Computed values

formula  symmetry  case  functional  remark  defect formation energy at mid-gap [eV]
ZnAlPSe  R3m  Al on Zn's site, in the growth that favours it most  r2SCAN with HSE06 band edges  further charges may be stable  -0.02